Calculated properties

With TM, we obtain for VW₂ intermetallic [I4/mmm] a density of states within about 0.2 eV of the Fermi energy of 0.466 states/eV per atom and an average band velocity magnitude at EF of 6.560 10⁵ m/s.